DFT results

DFT-HSE06 run on monoclinic ZrO2, magnesium–germanium defect pair (Mg_{Zr}–Ge_{Zr}), charge -1, spin 1/2, about C1 symmetry, nucleus: Zr with 7 O at 2.05 to 2.31 Å, 3.64 Å from the atom with the most spin (remark: this charge is never the stable one; the isotropic part is numerically unsure by about 3 MHz; the isotropic part lacks core polarization) finished: smallest-magnitude principal value of the ⁹¹Zr hyperfine tensor = 0.49 MHz, A(⁹¹Zr) principal value (middle in magnitude) = 3.39 MHz, largest-magnitude principal value of the ⁹¹Zr hyperfine tensor = 3.78 MHz
DFT-HSE06 run on HfZrO4 (Pc), lanthanum–aluminum defect pair (La_{Hf}–Al_{Hf}), polar orthorhombic phase, Hf and Zr in alternate (001) planes, charge -1, spin 1/2, about C1 symmetry, nucleus: Zr with 7 O at 2.06 to 2.29 Å, 3.55 Å from the atom with the most spin (remark: this charge is never the stable one; the isotropic part is numerically unsure by about 3 MHz; the isotropic part lacks core polarization) finished: smallest-magnitude principal value of the ⁹¹Zr hyperfine tensor = 2.89 MHz, A(⁹¹Zr) principal value (middle in magnitude) = 4.11 MHz, largest-magnitude principal value of the ⁹¹Zr hyperfine tensor = 4.32 MHz